Calculated properties

formula & space group & case & theory & remark & result \\
\hline
Ba₂CuO₃ & No. 71 & uniaxial [010] strain of -1.2% & r²SCAN & - & lattice parameter a 3.813 Å; b 4.066 Å; lattice constant c 13.11 Å; theoretical density 6.311 g/cm³; mean nearest-neighbor separation 2.203 Å; shortest Cu–neighbor distance in the first coordination shell 1.931 Å \\
Ba6TiO8 & Fm-3m & - & r²SCAN & - & longitudinal sound speed in the polycrystalline material 5.057 km s⁻¹; polycrystalline shear wave velocity 2.794 km s⁻¹; Debye temperature from elastic wave velocities 340.6 K \\
FeSi2C6P6 & P-31m & - & rVV10 & doubtful & hole effective mass (harmonic mean over directions) 0.150 m_e \\
Cu5Al3 & P3m1 & - & r²SCAN & - & lowest zone-centre optic mode frequency (negative when imaginary) 50.41 cm⁻¹ \\
Be₂Mg₃Se₂Te₃ & No. 160 & (0001) biaxial strain, ε = -2% & SCAN+rVV10 & - & electron band mass 0.24 m_e \\
In₃Ga₄SbAs₆ & No. 8 & - & HSE06 & - & computed band gap Eg 0.31 eV \\
CSi₅ & No. 21 & - & PBEsol & - & formation energy 0.18 eV/atom \\
VPd₆In & No. 123 & - & r²SCAN+SOC & - & DOS near EF (about ±0.2 eV) 0.603 states/eV per atom; maximum atom-resolved spin moment 1.463 μ_B; maximum absolute site-resolved orbital moment m_orb 0.028 μ_B \\
Y₄CNS₂ & No. 10 & (001) biaxial strain, ε = -0.8% & HSE03 & - & DOS near EF (about ±0.2 eV) 0.201 states/eV per atom; strain energy per atom 1.898 meV/atom; mean biaxial stress (tension positive) -2.074 GPa \\
MgSnC₂N₄ & No. 166 & - & WC & doubtful & hole effective mass (harmonic mean over directions) 3.500 m_e \\
BaAg2SnSe3Te & P1 & -1% biaxial strain in the (001) plane & r²SCAN & - & first-shell Te bond distance (max.) 3.101 Å; out-of-plane strain normal to (001) 0.724 % \\
L12 TiPt3 & Pm-3m & - & r²SCAN & doubtful & DOS near EF (about ±0.2 eV) 0.385 states/eV per atom \\